Simulation summary

r2SCAN gives K1 Na1 Se3 [Cmc2_1] a mass that the first step gives off as Se of 13.2 %.